Computed values

With DFT (r2SCAN), we obtain for AcLaBa2O4I2 in Amm2 a shear modulus (VRH average) of 18.30 GPa, a polycrystalline Young's modulus (Hill) of 46.96 GPa, an excess enthalpy over a mechanical mixture of I4mm BaAcO2I and I4mm BaLaO2I of -0.938 meV/atom, a Poisson's ratio (Hill) of 0.283, a polycrystalline longitudinal sound velocity of 3.188 km/s and an isotropic aggregate VS of 1.754 km/s. With HISS, we obtain for Hf-site Sc (ScHf) (8-fold site) in Hf5Ge3 in P6_3/mcm (1-in-20 replacement) a density of states within about 0.4 eV of the Fermi energy of 0.353 states/eV per atom.